First-principles data

formula & space group & method & formation enthalpy [eV per atom] \\
\hline
Sc₃Zr & Pmmn & PBEsol & 0.00 \\